all-amorphous Al₂O₃-on-In₃GaZn₂O₈ stack, Ga atom (bonded to 4 O at 1.85 to 1.92 Å; 2.8 Å from the defect's centre; 1.2 Å into the amorphous In3GaZn2O8 from the interface) at an O vacancy with added H (charge +1; 0.8 Å into the amorphous In3GaZn2O8 from the interface) in a stack by r2SCAN ΔSCF on HSE06 geometries (remark: atoms' shifts narrowly missed their lab check; one small model of the interface) -> Ga 2p binding energy shift relative to the average inside the defect-free amorphous In₃GaZn₂O₈ 0.80 eV
amorphous In-Zn mixed oxide with a molar In-to-Zn ratio of 1:3, O atom (of a hydroxyl; neighbours Zn at 1.97 Å (which has 4 O), Zn at 2.07 Å (4 O), In at 2.27 Å (5 O); H at 0.969 Å; 0.97 Å from the defect) at interstitial H (charge +1; as a hydroxyl; nearest metals Zn at 2.4 Å, Zn at 2.5 Å, Zn at 2.7 Å, In at 2.8 Å and Zn at 3.0 Å) by r2SCAN meta-GGA (remark: not checked against measurements; a learned potential made the glass; without the cell's charged background, about 0.2 eV higher per unit of positive charge; with the core hole its sign may differ) -> O 1s XPS binding energy shift (initial-state approximation) referenced to the mean of all O sites in the defect-free film 1.66 eV, initial-state ΔBE(O 1s) vs. the same atom without the defect 1.91 eV